We ran DFT-LDA on a neutral Sc-on-K antisite in K2ScRuO6 [Fm-3m] (40-atom cell) and found that its density of states within about 0.4 eV of the Fermi level is 0.442 states/eV per atom.
When V4Ni3 [P6/mmm, hexagonal] is calculated with RPA@r2SCAN, the formation energy is -0.17 eV per atom.
We ran r2SCAN+SOC on Y4Hf3 [I4/mmm, tetragonal] and found that its density of states within about 0.4 eV of the Fermi level is 1.391 states/eV per atom.
We ran GGA-PBEsol on MnNi6Ga [P-6m2] and found that its elastic constant C13 is 122.3 GPa, its elastic constant C33 is 369.5 GPa, its elastic constant C44 is 64.26 GPa, its highest zone-centre vibration of the computed cell is 302.1 cm⁻¹, its largest spin moment on one atom is 3.049 μB and its Poisson's ratio (Hill average) is 0.322.